Calculated properties

[optB88-vdW] CaMg₆ZnO₈ (space group P4/mmm), neutral lithium at an interstitial site (Liᵢ), 32-atom cell (remark: doubtful): net spin magnetisation per cell = 0.086 μ_B, highest spin moment of any atom = 0.028 μ_B
[r2SCAN] SrCoSeO₆ (11-20) surface (space group P312), 4.9 Å film: net spin moment = 0.33 μB/atom
[PBEsol] chalcopyrite zinc silicon nitride (remark: doubtful: it relaxed to a cell whose proportions differ from the given one's by over 8%): average volume per atom = 10.2 Å^3/atom
[MACE-MPA-0 (machine-learned potential)] Pt₂Ni₃ (space group Pm): average volume per atom = 13.1 Å^3/atom
[PBEsol] Cu₂In₂Sb (100) surface (space group C2/m), 8.6 Å film: workfunction = 4.04 eV
[vdW-DF-cx] bixbyite In2O3 (space group Ia-3) (remark: doubtful: it includes the strain energy of another functional's geometry): ΔHf = -1.72 eV/atom [observed: formation enthalpy -925.79 kJ/mol (cubic, 298.15 K)]
[HSEsol] TiSn₂TaS₈ (space group P2/m), ultrathin sheet, 3 layers: calculated energy band gap = 0.00 eV
[rVV10] WTiMo₂S₈ (space group Imm2), neutral titanium antisite on the molybdenum site (Ti(Mo)), 24-atom cell, from the pure elements: formation energy = -0.37 eV
[MACE-MPA-0 (machine-learned potential)] Co2AuSn4 (space group R-3m): lowest optical phonon frequency at Γ (imaginary shown as negative) = 67.21 1/cm
[r²SCAN+D3(BJ)-ATM] ordered AlP₀.₅As₀.₅ (110) surface (space group I-42d), 5.9 Å film: electron affinity χ = 5.04 eV
[r²SCAN+rVV10] BaAg₂BiAs (space group P4/nmm), strontium substitutional on barium (Sr(Ba)), 1 in 8: substitution energy E_sub = 0.41 eV
[PBEsol] LaSO (space group Cmce) (remark: doubtful): mh* (harmonic average over directions) = 0.909 m_0
[TM] YPS (space group Pnma), Sr substituting for Y (site 2 of 2), 1 in 16 (remark: doubtful): net spin magnetisation per cell = 0.002 μ_B, highest spin moment of any atom = 0.000 μ_B
[HSE06] α-lead dioxide (space group Pbcn), niobium substitutional on lead (Nb(Pb)), 25% Nb: calculated widest DOS gap near the Fermi level EF = 1.126 eV, calculated occupied-unoccupied gap = 0.000 eV [observed: undoped PbO2 (β, P42/mnm): optical gap 1.7 eV]
[PBEsol] Fe5Ir (space group Cmmm), (010) surface, 4.3 Å film: surface energy γ = 3.00 J/m2
[mBEEF] TaS₅ (space group P2₁/m): DOS within ~0.4 eV of EF = 0.257 states/eV per atom
[PBEsol] Hf₂Ni₂Zn₃ (space group C2/m): θD from elastic constants = 325.9 K
[TASK] Zr4ZnO2 (space group P21/m): DOS within ~0.4 eV of EF = 0.432 states/eV per atom
[PET-OMat-S (machine-learned potential)] ordered PbS₀.₂Se₀.₈ (space group I4/m): ΔHf = -0.56 eV/atom
[r2SCAN] Ti₂MoAu (110) surface (space group Fm-3m), 4.5 Å film: ⟨dNN⟩ = 2.562 Å, film thickness (nucleus to nucleus) = 2.372 Å, shortest interatomic distance = 2.516 Å
[PBEsol] LaYSbBi (space group R3m): DOS within ~0.4 eV of EF = 0.200 states/eV per atom, modulus of rigidity (Hill average) = 31.74 GPa, Young's modulus (Voigt–Reuss–Hill average) = 80.67 GPa, elastic constant C11 = 99.57 GPa, elastic constant C12 = 30.83 GPa, elastic constant C13 = 46.06 GPa
[vdW-DF-cx] CaPtAl₂ (space group R3m): DOS within ~0.4 eV of EF = 0.409 states/eV per atom
[PET-OMAD-S (machine-learned potential)] SrMg₄Zn (space group Pmma), neutral zinc antisite on the magnesium site (Zn(Mg)) (next to 2 Zn), 24-atom cell, from the pure elements: formation energy = -0.01 eV
[PBEsol] CoPt₄ (space group I4/mmm), nickel substitutional on cobalt (Ni(Co)), 1 in 5: DOS within ~0.4 eV of EF = 1.288 states/eV per atom, near-EF spin polarization = -15.34 %, net spin magnetisation per cell = 12.95 μ_B, highest spin moment of any atom = 1.979 μ_B